* Sr8PdGa2 in C2/m: r2SCAN+rVV10 Ga quadrupolar coupling magnitude 12.4 MHz, highest Ga NQR frequency 6.46 MHz